* clean TiN(100) surface, reaction [C6H13S]* + Mo(CO)6 → [C6H13S]Mo(CO)5* + CO at a full inhibitor layer of hexanethiol (bound by HexSH → C6H13S* + ½ H2; 5.6 per nm²), less one molecule per cell,, supercell area 1.78 nm², p_gas = 10 Pa: transition-state theory on optB88-vdW//r²SCAN+rVV10 (remark: not checked against measurements; a higher saddle may lie on the way; from a constrained structure, not a true saddle; other bonds change too; with estimated vibrations) log10 of the net rate per site in s⁻¹, ignoring competing reactions (150 °C) -30.0, log10 of the net rate per site in s⁻¹, ignoring competing reactions (250 °C) -24.7, log10 of the net rate per site in s⁻¹, ignoring competing reactions (350 °C) -21.0
* pristine W(110), reaction Mo(cht)(CO)3 → Mo(cht)(CO)2* + CO* (Mo(cht)(CO)3 = tricarbonyl(cycloheptatriene)molybdenum) at a full inhibitor layer of butanethiol (bound by BuSH → C4H9S* + ½ H2; 6.1 per nm²), supercell area 1.48 nm², p_gas = 10 Pa: transition-state theory on optB88-vdW//r²SCAN+rVV10 (remark: not checked against measurements; from a constrained structure, not a true saddle; its electronic state is in doubt; the inhibitors move aside, over an unknown barrier; with estimated vibrations) log10 of the rate constant of the reaction from the adsorbed state in s⁻¹ (250 °C) -66.4
* pristine Ru(0001), reaction SiC2H5Cl2* → SiCH3Cl* + CH2* + Cl* at a full inhibitor layer of dichlorodimethylsilane (bound by SiMe2Cl2 → SiC2H5Cl2* + ½ H2; 2.5 per nm²), 1.57 nm² periodic slab model: transition-state theory on rev-vdW-DF2//r²SCAN+rVV10 (remark: r2SCAN+rVV10 missed its lab check on layers' densities and losses; faster ways of decomposing weren't searched; for a layer that isn't crowded; no saddle was found; other bonds change too; some of the layer's molecules broke further as it was packed; the product can fall back, so it assumes a further step that takes 1 s; the products may lie far above their lowest places; with estimated vibrations) log10 of the net rate per site in s⁻¹, ignoring competing reactions (150 °C) 12.9, log10 of the net rate per site in s⁻¹, ignoring competing reactions (250 °C) 12.1, log10 of the net rate per site in s⁻¹, ignoring competing reactions (350 °C) 10.2, log10 of the net rate per site in s⁻¹, ignoring competing reactions (450 °C) 8.8
* amorphous HfO2 with 6.7 OH per nm², reaction O-H* + HfCp(NMe2)3 → O-Hf(C5H5)(NMe2)2* + HNMe2 (HfCp(NMe2)3 = (cyclopentadienyl)tris(dimethylamido)hafnium) at a full inhibitor layer of 1-octanethiol (bound by OctSH + OH* → C8H17S* + H2O; 4.2 per nm²), 1.19 nm² cell, gas at 10 Pa: transition-state theory on optB88-vdW//r²SCAN+rVV10 (remark: not checked against measurements; from a constrained structure, not a true saddle; one patch of a glass that a learned potential made; the final products' energy is unknown; with estimated vibrations) log10 of the net rate per site in s⁻¹, ignoring competing reactions (150 °C) -155.2, log10 of the net rate per site in s⁻¹, ignoring competing reactions (250 °C) -126.9, log10 of the net rate per site in s⁻¹, ignoring competing reactions (350 °C) -107.7
* a-SiO2 with a surface OH coverage of 4.1 per nm², reaction O-H* + MoO2Cl2 → O-MoO2Cl* + HCl at a full inhibitor layer of phenylphosphonic acid (bound by PhPO3H2 + OH* → PC6H6O3* + H2O; 3.4 per nm²), less one molecule per cell,, supercell area 1.45 nm², p_gas = 10 Pa: transition-state theory on r²SCAN+rVV10 (remark: not checked against measurements; one patch of a glass that a learned potential made; the slab has a lower form; with estimated vibrations) log10 of the prefactor of the reaction from the adsorbed state in s⁻¹ (400 °C) 13.2, log10 of the rate constant of the reaction from the adsorbed state in s⁻¹ (400 °C) 3.0
* β-Si3N4(0001) with 6.0 Si-H and 6.0 NH per nm², reaction Si-H* + MoCl5 → Si-Cl* + MoHCl4, 1.50 nm² cell, gas at 10 Pa: transition-state theory on optB88-vdW//r²SCAN+rVV10 (remark: r2SCAN+rVV10 missed its lab check on sticking probabilities; with estimated vibrations) log10 of the reverse rate constant in s⁻¹ (250 °C) 2.5, log10 of the reaction probability per collision (250 °C) -9.1
* pristine Cu(111), reaction Ru(tmm)(CO)3 → Ru(tmm)(CO)2* + CO* (Ru(tmm)(CO)3 = tricarbonyl(trimethylenemethane)ruthenium) at a full inhibitor layer of 1-hexyne (bound by BuCCH → C6H9* + ½ H2; 6.1 per nm²), supercell area 1.48 nm², p_gas = 10 Pa: transition-state theory on r²SCAN+rVV10 (remark: not checked against measurements; a surface atom is drawn up, over an unknown barrier; from a constrained structure, not a true saddle; its electronic state is in doubt; with estimated vibrations) log10 of the prefactor of the reaction from the adsorbed state in s⁻¹ (250 °C) 12.6, log10 of the rate constant of the reaction from the adsorbed state in s⁻¹ (250 °C) -21.2, log10 of the reaction probability per collision (250 °C) -36.9
* pristine Rh(111), MoF6 adsorbed, supercell area 0.99 nm², p_gas = 10 Pa: transition-state theory on rev-vdW-DF2//r²SCAN+rVV10 (remark: this method missed its lab check on desorption; its electronic state is in doubt; r2SCAN+rVV10's magnetism here may be an artefact) log10 of the equilibrium fractional coverage by the intact molecule, ignoring reactions (250 °C) -3.7
* wurtzite CoO(0001) with 5.7 bridging OH per nm² (a model of cobalt's native oxide), reaction Ru(tmm)(CO)3 → C7H5O3Ru* + H* (by C-H scission, and then H2O leaves to the gas; Ru(tmm)(CO)3 = tricarbonyl(trimethylenemethane)ruthenium) at a full inhibitor layer of aniline (bound by aniline + OH* → C6H6N* + H2O; 3.6 per nm²), 1.40 nm² cell: rev-vdW-DF2//r²SCAN+rVV10 (remark: not checked against measurements; other bonds change too; this method nearly closes the oxide's gap) reaction energy (from the separated reactants to the adsorbed products) 0.85 eV
* amorphous Al2O3 with 7.2 F per nm², reaction F* + Hf(NEtMe)4 → NEtMe* + HfF(NEtMe)3 (Hf(NEtMe)4 = tetrakis(ethylmethylamido)hafnium), 2.22 nm² cell: optB88-vdW//r²SCAN+rVV10 (remark: r2SCAN+rVV10 missed its lab check on barriers; a lower path may exist; one patch of a glass that a learned potential made; the saddle may be that of another motion; the slab has a lower form) transition-state energy (relative to the separated reactants) -0.50 eV
* a-WO3 with 4.1 OH/nm² (W native oxide model), reaction O-H* + Ru(EtCp)(dmpd) → O-Ru(EtCp)* + Hdmpd (Ru(EtCp)(dmpd) = (2,4-dimethylpentadienyl)(ethylcyclopentadienyl)ruthenium), supercell area 1.46 nm², p_gas = 10 Pa: transition-state theory on r²SCAN+rVV10 (remark: not checked against measurements; one patch of a glass that a learned potential made) Arrhenius activation energy of desorption of the gaseous product (250 °C) 1.30 eV, log10 of the prefactor of desorption of the gaseous product in s⁻¹ (250 °C) 20.3, log10 of the rate constant of desorption of the gaseous product in s⁻¹ (250 °C) 7.7
* bare Mo(110), reaction AlCl3 → AlCl2* + Cl* at a full inhibitor layer of butanethiol (bound by BuSH → C4H9S* + ½ H2; 5.9 per nm²), 1.54 nm² cell: r²SCAN+rVV10 (remark: not checked against measurements; other bonds change too; the inhibitors move aside, over an unknown barrier) reaction energy (from the separated reactants to the adsorbed products) -0.62 eV
* a-MoO3 with 4.1 OH/nm² (Mo native oxide model), reaction [C5H4N]H* + Ru(EtCp)2 → [C5H4N]Ru(EtCp)* + EtCpH (Ru(EtCp)2 = bis(ethylcyclopentadienyl)ruthenium) at a full inhibitor layer of pyridine (bound by pyridine → C5H4N* + H*; 2.0 per nm²), supercell area 1.46 nm², p_gas = 10 Pa: transition-state theory on rev-vdW-DF2//r²SCAN+rVV10 (remark: not checked against measurements; a structure isn't fully relaxed; from a constrained structure, not a true saddle; its electronic state is in doubt; one patch of a glass that a learned potential made; the separated products may be too high; with estimated vibrations) log10 of the net rate per site in s⁻¹, ignoring competing reactions (150 °C) -26.2, log10 of the net rate per site in s⁻¹, ignoring competing reactions (250 °C) -21.3, log10 of the net rate per site in s⁻¹, ignoring competing reactions (350 °C) -17.9
* H-terminated Si0.5Ge0.5(100)-(2×1) (one H per dimer atom), GeCl4 adsorbed, 1.22 nm² periodic slab model: rev-vdW-DF2//r²SCAN+rVV10 (remark: not checked against measurements; one random arrangement of the alloy) molecular adsorption energy (negative if bound) -0.32 eV
* pristine Pt(111), reaction Ru(tmm)(CO)3 → C7H5O3Ru* + H* (by C-H scission; Ru(tmm)(CO)3 = tricarbonyl(trimethylenemethane)ruthenium) at a full inhibitor layer of pyridine (bound by pyridine → C5H4N* + ½ H2; 4.2 per nm²), less one molecule per cell,, 1.67 nm² periodic slab model: rev-vdW-DF2//r²SCAN+rVV10 (remark: not checked against measurements; the inhibitors move aside, over an unknown barrier; the top may be a constrained point on the way into the layer) transition-state energy (relative to the separated reactants) 0.67 eV, shift of the transition-state energy by the inhibitor (inhibited less uninhibited surface, each at its best site) 3.00 eV
* bare NiSi(010), in the setting Pnma, whose b is the shortest axis versus methylated amorphous SiO2 (a model of SiOCH), with 2.8 Si-CH3 and 1.4 OH per nm², initial uptake of tricarbonyl(2,3-dimethylbutadiene)ruthenium with no inhibitor, precursor gas at 10 Pa: transition-state theory on r²SCAN+rVV10 (no better than guessing on published processes) (remark: this method missed its lab check on sticking probabilities; first steps on ideal surfaces, not a film's selectivity; one patch of a glass that a learned potential made; the slab has a lower form; the slab may have a lower form; this approach missed its lab check on selectivity; uptake on SiOCH may be too low) log10 of the uptake rate on NiSi(010) over that on SiOCH (150 °C) 13.3